compound & space group & functional & formation energy [eV/atom] \\
\hline
CdHg3S3Se & Amm2 & LDA & -0.34 \\
cubic I6 K2 Li1 Sb1 & Fm-3m & PBEsol & -1.09 \\
Cu$_2$Ga$_3$Al$_3$ & P$\bar{4}$m2 & PET-MAD-S 1.6 (machine-learned potential) & 0.02 \\
KScTi2O6 & Amm2 & PBE & -2.90 \\